Q: What does r²SCAN give for Y3Mg3RhIrCu [P-6]?
A: The Drude plasma frequency is 3.28 eV, the RMS Fermi velocity is 3.82 ×10⁵ m/s, the electrical resistivity times electron MFP is 19.8 ×10⁻¹⁶ Ω m², the smallest intraband plasma frequency is 2.70 eV, the largest principal plasma frequency is 4.19 eV and the resistivity–mean free path product along the best axis is 11.4 ×10⁻¹⁶ Ω m².

Q: What does r²SCAN give for FeCrN2 [I-42d]?
A: The Drude plasma frequency is 2.34 eV, the RMS Fermi velocity is 2.87 ×10⁵ m/s, the electrical resistivity times electron MFP is 28.4 ×10⁻¹⁶ Ω m², the smallest intraband plasma frequency is 2.11 eV, the largest principal plasma frequency is 2.44 eV and the resistivity–mean free path product along the best axis is 27.1 ×10⁻¹⁶ Ω m².

Q: What does r²SCAN give for MgPd2Ga2 [P4/mbm]?
A: The Drude plasma frequency is 5.06 eV, the RMS Fermi velocity is 9.26 ×10⁵ m/s, the electrical resistivity times electron MFP is 18.5 ×10⁻¹⁶ Ω m², the smallest intraband plasma frequency is 4.78 eV, the largest principal plasma frequency is 5.57 eV and the resistivity–mean free path product along the best axis is 14.7 ×10⁻¹⁶ Ω m².

Q: What does r²SCAN give for Sc12IrIn3 [P4/mmm]?
A: The Drude plasma frequency is 1.82 eV, the RMS Fermi velocity is 1.93 ×10⁵ m/s, the electrical resistivity times electron MFP is 31.6 ×10⁻¹⁶ Ω m², the smallest intraband plasma frequency is 1.56 eV, the largest principal plasma frequency is 1.94 eV and the resistivity–mean free path product along the best axis is 27.5 ×10⁻¹⁶ Ω m².

Q: What does r²SCAN give for MgTiAuIn [P4mm]?
A: The Drude plasma frequency is 2.73 eV, the RMS Fermi velocity is 3.85 ×10⁵ m/s, the electrical resistivity times electron MFP is 27.8 ×10⁻¹⁶ Ω m², the smallest intraband plasma frequency is 2.46 eV, the largest principal plasma frequency is 2.85 eV and the resistivity–mean free path product along the best axis is 26.2 ×10⁻¹⁶ Ω m².

Q: What does r²SCAN give for LaYSc6 [P-6m2]?
A: The Drude plasma frequency is 2.20 eV, the RMS Fermi velocity is 2.10 ×10⁵ m/s, the electrical resistivity times electron MFP is 24.5 ×10⁻¹⁶ Ω m², the smallest intraband plasma frequency is 1.60 eV, the largest principal plasma frequency is 3.06 eV and the resistivity–mean free path product along the best axis is 14.6 ×10⁻¹⁶ Ω m².

Q: What does r²SCAN give for Au2GeSb [Pmmn]?
A: The Drude plasma frequency is 6.85 eV, the RMS Fermi velocity is 10.1 ×10⁵ m/s, the electrical resistivity times electron MFP is 11.2 ×10⁻¹⁶ Ω m², the smallest intraband plasma frequency is 6.83 eV, the largest principal plasma frequency is 6.87 eV and the resistivity–mean free path product along the best axis is 11.0 ×10⁻¹⁶ Ω m².

Task: estimate the r²SCAN result for TiP-type HfP [P63/mmc].
Answer: Drude plasma frequency 3.30 eV, RMS Fermi velocity 5.23 ×10⁵ m/s, electrical resistivity times electron MFP 26.0 ×10⁻¹⁶ Ω m², smallest intraband plasma frequency 2.49 eV, largest principal plasma frequency 3.64 eV and resistivity–mean free path product along the best axis 22.2 ×10⁻¹⁶ Ω m²

Task: estimate the r²SCAN result for Pd2Ag13 [P-1].
Answer: Drude plasma frequency 7.02 eV, RMS Fermi velocity 10.9 ×10⁵ m/s, electrical resistivity times electron MFP 11.5 ×10⁻¹⁶ Ω m², smallest intraband plasma frequency 6.49 eV, largest principal plasma frequency 7.55 eV and resistivity–mean free path product along the best axis 10.3 ×10⁻¹⁶ Ω m²

Task: estimate the r²SCAN result for FePt2Al4 [R-3m].
Answer: Drude plasma frequency 3.68 eV, RMS Fermi velocity 6.02 ×10⁵ m/s, electrical resistivity times electron MFP 23.7 ×10⁻¹⁶ Ω m², smallest intraband plasma frequency 2.91 eV, largest principal plasma frequency 4.01 eV and resistivity–mean free path product along the best axis 19.7 ×10⁻¹⁶ Ω m²

Q: What does r²SCAN give for LaCo3Si2 [Imma]?
A: The Drude plasma frequency is 2.50 eV, the RMS Fermi velocity is 3.88 ×10⁵ m/s, the electrical resistivity times electron MFP is 32.3 ×10⁻¹⁶ Ω m², the smallest intraband plasma frequency is 2.10 eV, the largest principal plasma frequency is 3.04 eV and the resistivity–mean free path product along the best axis is 22.6 ×10⁻¹⁶ Ω m².

Task: estimate the r²SCAN result for Y4RhIn12 [Im-3m].
Answer: Drude plasma frequency 3.54 eV, RMS Fermi velocity 6.54 ×10⁵ m/s and electrical resistivity times electron MFP 27.2 ×10⁻¹⁶ Ω m²

Q: What does r²SCAN give for Sr3ScRu2O9 [P-3m1]?
A: The Drude plasma frequency is 1.93 eV, the RMS Fermi velocity is 3.50 ×10⁵ m/s, the electrical resistivity times electron MFP is 46.7 ×10⁻¹⁶ Ω m², the smallest intraband plasma frequency is 0.13 eV, the largest principal plasma frequency is 2.36 eV and the resistivity–mean free path product along the best axis is 31.2 ×10⁻¹⁶ Ω m².

Q: What does r²SCAN give for Pd7GaTe2 [I4/mmm]?
A: The Drude plasma frequency is 3.18 eV, the RMS Fermi velocity is 3.84 ×10⁵ m/s, the electrical resistivity times electron MFP is 22.8 ×10⁻¹⁶ Ω m², the smallest intraband plasma frequency is 2.89 eV, the largest principal plasma frequency is 3.32 eV and the resistivity–mean free path product along the best axis is 19.1 ×10⁻¹⁶ Ω m².

Q: What does r²SCAN give for Sc6PtAs2Se3 [C2/m]?
A: The Drude plasma frequency is 2.53 eV, the RMS Fermi velocity is 3.17 ×10⁵ m/s, the electrical resistivity times electron MFP is 26.2 ×10⁻¹⁶ Ω m², the smallest intraband plasma frequency is 1.88 eV, the largest principal plasma frequency is 2.83 eV and the resistivity–mean free path product along the best axis is 21.8 ×10⁻¹⁶ Ω m².

Task: estimate the r²SCAN result for PtSn4 [P4/nbm].
Answer: Drude plasma frequency 4.98 eV, RMS Fermi velocity 7.16 ×10⁵ m/s, electrical resistivity times electron MFP 15.3 ×10⁻¹⁶ Ω m², smallest intraband plasma frequency 4.88 eV, largest principal plasma frequency 5.17 eV and resistivity–mean free path product along the best axis 14.5 ×10⁻¹⁶ Ω m²

Q: What does r²SCAN give for MnNiRhSn [I-4m2]?
A: The Drude plasma frequency is 6.05 eV, the RMS Fermi velocity is 7.53 ×10⁵ m/s, the electrical resistivity times electron MFP is 10.4 ×10⁻¹⁶ Ω m², the smallest intraband plasma frequency is 5.18 eV, the largest principal plasma frequency is 7.48 eV and the resistivity–mean free path product along the best axis is 6.51 ×10⁻¹⁶ Ω m².

Q: What does r²SCAN give for CaCrIn5 [P4/mmm]?
A: The Drude plasma frequency is 4.94 eV, the RMS Fermi velocity is 7.75 ×10⁵ m/s, the electrical resistivity times electron MFP is 17.0 ×10⁻¹⁶ Ω m², the smallest intraband plasma frequency is 4.70 eV, the largest principal plasma frequency is 5.39 eV and the resistivity–mean free path product along the best axis is 14.8 ×10⁻¹⁶ Ω m².

Task: estimate the r2SCAN+rVV10 result for Ba4MnAs4 [P42/nmc].
Answer: Drude plasma frequency 0.94 eV, RMS Fermi velocity 1.85 ×10⁵ m/s, electrical resistivity times electron MFP 113 ×10⁻¹⁶ Ω m², smallest intraband plasma frequency 0.68 eV, largest principal plasma frequency 1.05 eV and resistivity–mean free path product along the best axis 93.4 ×10⁻¹⁶ Ω m²

Task: estimate the r²SCAN result for ScRhPdBi [F-43m].
Answer: Drude plasma frequency 4.79 eV, RMS Fermi velocity 5.29 ×10⁵ m/s and electrical resistivity times electron MFP 11.9 ×10⁻¹⁶ Ω m²

Q: What does r2SCAN+rVV10 give for La6IrTe5 [C2/m]?
A: The Drude plasma frequency is 1.39 eV, the RMS Fermi velocity is 2.05 ×10⁵ m/s, the electrical resistivity times electron MFP is 57.9 ×10⁻¹⁶ Ω m², the smallest intraband plasma frequency is 1.30 eV, the largest principal plasma frequency is 1.45 eV and the resistivity–mean free path product along the best axis is 55.3 ×10⁻¹⁶ Ω m².

Q: What does r2SCAN+rVV10 give for Sr8As5Te [I-4]?
A: The Drude plasma frequency is 1.45 eV, the RMS Fermi velocity is 2.12 ×10⁵ m/s, the electrical resistivity times electron MFP is 53.9 ×10⁻¹⁶ Ω m², the smallest intraband plasma frequency is 1.45 eV, the largest principal plasma frequency is 1.46 eV and the resistivity–mean free path product along the best axis is 52.3 ×10⁻¹⁶ Ω m².

Q: What does r²SCAN give for SmCu4Ag [F-43m]?
A: The Drude plasma frequency is 3.22 eV, the RMS Fermi velocity is 3.62 ×10⁵ m/s and the electrical resistivity times electron MFP is 20.3 ×10⁻¹⁶ Ω m².

Task: estimate the r²SCAN result for La3Zn2Ge [P-3m1].
Answer: Drude plasma frequency 3.00 eV, RMS Fermi velocity 3.11 ×10⁵ m/s, electrical resistivity times electron MFP 21.1 ×10⁻¹⁶ Ω m², smallest intraband plasma frequency 2.97 eV, largest principal plasma frequency 3.05 eV and resistivity–mean free path product along the best axis 19.4 ×10⁻¹⁶ Ω m²